Simulation summary

Task: estimate the HSE06 hybrid DFT result for a (110) slab of HfRhNiSn in #216 (6.7 Å thick film) (remark: doubtful: it includes the strain energy of another functional's geometry).
Answer: surface energy 1.53 J/m²

Task: estimate the PET-OMAD-S (machine-learned potential) result for the (10-11) surface of Pd2AuSi4 in R-3m (10.0 Å film).
Answer: surface energy 0.98 J/m²

Q: What does HSE06 hybrid DFT give for a (10-11) slab of AlB2-type TiB2 (10.1 Å thick film) (remark: doubtful: it includes the strain energy of another functional's geometry)?
A: The surface energy is 3.41 J/m².

Q: What does r2SCAN+SOC give for a (001) slab of Sc4FeBi in #15 (10.3 Å thick film)?
A: The surface energy is 1.35 J/m².

Q: What does HSE12s give for a (100) slab of V3P in #82 (11.6 Å thick film) (remark: doubtful: it includes the strain energy of another functional's geometry)?
A: The surface energy is 2.62 J/m².

Q: What does vdW-DF-C09 give for a (10-10) slab of Nb2PdAl3 in #194 (9.0 Å thick film) (remark: doubtful: it includes the strain energy of another functional's geometry)?
A: The surface energy is 2.44 J/m².

Q: What does WC give for a (010) slab of ZnWO4 in #14 (4.7 Å thick film) (remark: doubtful: it includes the strain energy of another functional's geometry)?
A: The surface energy is 0.54 J/m².

Q: What does HSE06 hybrid DFT give for a (101) slab of Ti4NbGe3 in #140 (4.5 Å thick film) (remark: doubtful: it includes the strain energy of another functional's geometry)?
A: The surface energy is 1.91 J/m².

Task: estimate the r2SCAN meta-GGA result for the (11-20) surface of LaPdP in P63/mmc (6.3 Å film).
Answer: surface energy 1.34 J/m²

Q: What does HSE06 hybrid DFT give for a (101) slab of paratellurite (TeO2) (12.2 Å thick film) (remark: doubtful: it includes the strain energy of another functional's geometry)?
A: The surface energy is 0.26 J/m².

Q: What does r2SCAN+rVV10 give for a (110) slab of TiPd in #123 (21.7 Å thick film)?
A: The surface energy is 2.29 J/m².

Q: What does MACE-MPA-0 (machine-learned potential) give for the (110) surface of Zr3GaN in Cmcm (6.4 Å film)?
A: The surface energy is 1.86 J/m².

Task: estimate the MACE-MPA-0 (machine-learned potential) result for a (001) slab of MoSn2O6 in #136 (9.7 Å thick film).
Answer: surface energy 0.99 J/m²

Task: estimate the r2SCAN meta-GGA result for a (11-20) slab of Mn2Fe5Co in #187 (3.7 Å thick film) (remark: doubtful).
Answer: surface energy 1.85 J/m²

Task: estimate the r2SCAN+D3(BJ)-ATM result for the (110) surface of MgSc3Pd2 in P4/mmm (4.7 Å film).
Answer: surface energy 1.38 J/m²

Task: estimate the HSE06 hybrid DFT result for the (100) surface of CaCo2B2N in I4/mmm (5.1 Å film) (remark: doubtful: it includes the strain energy of another functional's geometry).
Answer: surface energy 1.50 J/m²

Task: estimate the DFT-LDA result for a (100) slab of Ti2WB2 in #127 (6.0 Å thick film) (remark: doubtful: it includes the strain energy of another functional's geometry).
Answer: surface energy 3.77 J/m²

Task: estimate the SG4 result for the (11-20) surface of Be6NiZn in R-3m (9.2 Å film) (remark: doubtful: it includes the strain energy of another functional's geometry).
Answer: surface energy 1.97 J/m²

Task: estimate the GGA-PBEsol result for a (001) slab of RhPt8Pd2 in #12 (11.9 Å thick film).
Answer: surface energy 2.22 J/m²

Task: estimate the HSE06 hybrid DFT result for a (010) slab of MgY3Ir3Zn2 in #38 (6.1 Å thick film) (remark: doubtful: it includes the strain energy of another functional's geometry).
Answer: surface energy 1.46 J/m²

Q: What does r2SCAN+D4 give for a (001) slab of LiGaSi2O6 clinopyroxene in #15 (9.9 Å thick film)?
A: The surface energy is 1.67 J/m².

Q: What does r2SCAN+D3(BJ)-ATM give for a (11-20) slab of Au3In3Sb in #148 (8.3 Å thick film) (remark: doubtful: it includes the strain energy of another functional's geometry)?
A: The surface energy is 0.44 J/m².

Q: What does GGA-PBEsol give for a (100) slab of GaAl2PAs2 in #71 (7.2 Å thick film)?
A: The surface energy is 0.72 J/m².

Q: What does PET-OMat-S (machine-learned potential) give for a (001) slab of Ca2MnN3 in #2 (11.5 Å thick film)?
A: The surface energy is 0.96 J/m².